{"formula": "Al2CuPt3", "sg": "P3m1, No. 156", "case": "under biaxial strain of +3.6% in the (0001) plane, other dimensions fixed", "xc": "LDA (VWN)", "N(E) within ~0.2 eV of EF [states/eV per atom]": 0.515}
{"formula": "CuInSrZn2", "sg": "Imm2, No. 44", "case": "at the lattice parameters of SrAgZn2In", "xc": "OFR2", "N(E) within ~0.2 eV of EF [states/eV per atom]": 0.563}
{"formula": "YMgPd6", "sg": "P4/mmm", "xc": "SCAN", "N(E) within ~0.2 eV of EF [states/eV per atom]": 0.871}
{"formula": "Mo5Ti", "sg": "Cmmm, No. 65", "xc": "HSE", "N(E) within ~0.2 eV of EF [states/eV per atom]": 0.407}
{"formula": "ordered TaMoGe0.5Si0.5", "sg": "P4mm, No. 99", "xc": "r²SCAN", "N(E) within ~0.2 eV of EF [states/eV per atom]": 0.668, "intraband plasma frequency ωp (isotropic average) [eV]": 4.482, "bare in-plane plasma frequency ωp,ab [eV]": 5.136, "ωp ∥ c [eV]": 2.744, "ρ0λ averaged over transport directions [10⁻¹⁶ Ω m²]": 11.43, "basal-plane resistivity scaling figure of merit (ρ0λ) [10⁻¹⁶ Ω m²]": 9.108}
{"formula": "TaNb2B6", "sg": "R-3m", "xc": "HISS+SOC", "N(E) within ~0.2 eV of EF [states/eV per atom]": 0.274}
{"formula": "AsCuLi2", "sg": "P6_3/mmc, No. 194", "xc": "r2SCAN+SOC", "N(E) within ~0.2 eV of EF [states/eV per atom]": 0.071}
{"formula": "CuNb5", "sg": "Cmmm, No. 65", "xc": "HISS", "N(E) within ~0.2 eV of EF [states/eV per atom]": 0.830}
{"formula": "LaSc2Si3", "sg": "P4/mmm, No. 123", "xc": "DFT-LDA", "N(E) within ~0.2 eV of EF [states/eV per atom]": 0.787}
{"formula": "Ag2SrZn3", "sg": "P6/mmm, No. 191", "xc": "MS2", "N(E) within ~0.2 eV of EF [states/eV per atom]": 0.468}
{"formula": "Fe4PdTa", "sg": "F-43m, No. 216", "xc": "r²SCAN", "N(E) within ~0.2 eV of EF [states/eV per atom]": 0.515, "spin polarization P close to the Fermi level [%]": -20.96, "maximum atom-resolved spin moment [Bohr magnetons]": 2.589}
{"formula": "O4WZr", "sg": "Imm2, No. 44", "xc": "SOGGA", "N(E) within ~0.2 eV of EF [states/eV per atom]": 0.641}
{"formula": "LaPdZn4", "sg": "F-43m, No. 216", "xc": "HSE", "N(E) within ~0.2 eV of EF [states/eV per atom]": 0.536}
{"formula": "MgN2Rh2Sr", "sg": "P4/mmm, No. 123", "xc": "AM05", "N(E) within ~0.2 eV of EF [states/eV per atom]": 0.465}
{"formula": "Na2BaPtO4", "sg": "I-4m2", "xc": "OFR2", "N(E) within ~0.2 eV of EF [states/eV per atom]": 1.275}
{"formula": "Co4RhV", "sg": "F-43m, No. 216", "xc": "r²SCAN", "remark": "doubtful", "N(E) within ~0.2 eV of EF [states/eV per atom]": 0.945, "spin polarization P close to the Fermi level [%]": -52.56, "maximum atom-resolved spin moment [Bohr magnetons]": 1.990}